DFT results

## Bi8SeS5Te6 (space group No. 6)
r2SCAN+D3(BJ) results
mean atomic volume: 31 Å^3/atom

## Ta2Mo3 (space group No. 139)
mBEEF results
DOS within ~0.2 eV of EF: 0.483 states/eV per atom

## Fe3Pt2Pd5 (space group No. 123)
HSE06 results
remark: doubtful: it includes the strain energy of another functional's geometry
formation energy per atom: -0.3 eV per atom

## VSnS3Se (space group Ima2), -1% biaxial strain in the (001) plane
r2SCAN results
DOS within ~0.4 eV of EF: 0.460 states/eV per atom
near-EF spin polarization: 69.19 %
largest on-site spin moment: 1.235 Bohr magnetons
elastic strain energy: 1.207 meV/atom
mean biaxial stress (tension positive): -0.793 GPa

## Ta5W4Mo (space group P4/mmm), +1.5% uniaxial strain along [110]
HSE06 results
mean atomic volume: 17 Å^3/atom

## Ti2RuNiBi2 (space group No. 122), under biaxial strain of +0.8% in the (001) plane
PET-MAD-S 1.6 (machine-learned potential) results
elastic strain energy: 1.567 meV/atom
mean biaxial stress (tension positive): 1.619 GPa

## CaCdO2 (space group No. 123)
rSCAN results
remark: doubtful: it includes the strain energy of another functional's geometry
formation energy per atom: -2.3 eV per atom

## Ru2Cu3PtAl6 (space group No. 123)
HISS results
calculated bandgap energy: 0.0 eV

## BiI2 (space group No. 12)
r2SCAN+D3(BJ) results
mean atomic volume: 42 Å^3/atom

## HfPdNiAl (space group No. 164)
LDA results
mean atomic volume: 15 Å^3/atom

## C3H6O (space group No. 14), at a pressure of 3 GPa
LDA results
average electron effective mass: 2.57 mₑ

## ZrTiN2 (space group C2)
mBEEF results
remark: doubtful: it includes the strain energy of another functional's geometry
formation energy per atom: -1.8 eV per atom

## Li5AgO4 (space group No. 12)
PBEsol results
remark: doubtful
harmonic average of the effective mass of holes over crystal directions: 3.972 mₑ

## Sc2AuIn (space group P4/mmm)
HSE06 results
remark: doubtful
GH: 32.90 GPa
Poisson's ratio (Voigt–Reuss–Hill average): 0.331
polycrystalline longitudinal elastic wave velocity vl: 4.056 km/s
transverse sound velocity vt of the polycrystalline aggregate: 2.040 km/s
Debye temperature derived from elastic moduli: 246.5 K

## Na2GaH5 (space group No. 123)
N12 results
mean atomic volume: 12 Å^3/atom

## Co3Pt4Cu (space group P4/mmm)
vdW-DF-cx results
DOS within ~0.2 eV of EF: 0.995 states/eV per atom
near-EF spin polarization: -58.02 %
largest on-site spin moment: 1.893 Bohr magnetons

## Hf5Ta (space group No. 189)
r2SCAN results
formation energy per atom: 0.1 eV per atom

## Na2MnSnO4 (space group No. 10), FM ordering
HSE06 results
largest on-site spin moment: 4.566 Bohr magnetons

## InPd4NiSn2 (space group No. 38)
MACE-MPA-0 (machine-learned potential) results
GH: 30.84 GPa
Young's modulus E in the Hill approximation: 85.01 GPa
Poisson's ratio (Voigt–Reuss–Hill average): 0.378
polycrystalline longitudinal elastic wave velocity vl: 3.917 km/s
transverse sound velocity vt of the polycrystalline aggregate: 1.733 km/s
Debye temperature derived from elastic moduli: 226.9 K

## CrV2WN4 (space group No. 187), P-6m2 ordering, 18% unlike pairs
r2SCAN results
lattice constant a: 2.774 Å
lattice constant c: 10.68 Å
ρ_calc: 9.186 g cm⁻³
avg. NN distance rNN: 2.074 Å

## C49 ZrSi2, +2.25% [100] uniaxial strain
r2SCAN results
R(589 nm): 52.98 %
index of refraction at 589 nm: 4.301
589 nm extinction coefficient: 2.913
index of refraction at 193 nm: 1.692
193 nm extinction coefficient: 2.985
lab value: unstrained ZrSi2 (Cmcm): refractive index = 3.544

## B1 SnC
PBEsol results
formation energy per atom: 1.2 eV per atom

## NbCo2 (space group No. 194), under biaxial strain of -4.5% in the (10-10) plane
PET-OMat-S (machine-learned potential) results
elastic strain energy: 69.27 meV/atom
mean biaxial stress (tension positive): -20.72 GPa

## rutile VO2 (space group P42/mnm), +1.12% shear strain between [110] and [001]
HSE06 results
remark: doubtful: the cells may be in different spin or electronic states, so their differences needn't come from the stated change
calculated bandgap energy: 0.5 eV
lab value: unstrained VO2 (monoclinic M1, P21/c): optical gap = 0.6 eV

## Na3AsS4 (space group No. 121)
evGW@r2SCAN results
calculated minimum direct energy gap: 5.524 eV

## PbSrPBr (space group No. 160)
r2SCAN+rVV10 results
absorption edge at α = 10 μm⁻¹: 2.557 eV
R(589 nm): 27.23 %
index of refraction at 589 nm: 3.180
589 nm extinction coefficient: 0.086
index of refraction at 193 nm: 0.977
193 nm extinction coefficient: 1.961

## Ca2AgGe2 (space group No. 12)
r2SCAN results
mean atomic volume: 23 Å^3/atom

## Pb5SiC4 (space group No. 160)
r2SCAN+rVV10 results
ρ_calc: 9.707 g cm⁻³
avg. NN distance rNN: 2.276 Å
lattice constant a: 3.173 Å
lattice constant c: 65.48 Å
mean first-shell distance ⟨R⟩ for the Pb site: 3.199 Å

## PdNiInSn (space group No. 99), -1.2% [001] uniaxial strain
vdW-DF2 results
DOS within ~0.2 eV of EF: 0.461 states/eV per atom
average electron speed at the Fermi level: 6.213 10⁵ m/s

## ZrMnTe4 (space group No. 164), lattice fixed to that of TiMnTe4
r2SCAN+rVV10 results
calculated bandgap energy: 0.0 eV

## Ti4Ru2CoCu (space group Amm2)
PBEsol results
formation energy per atom: -0.5 eV per atom

## FeIn (space group P6/mmm), spins 120° order
WC results
magnetization M: 0.0 μB/atom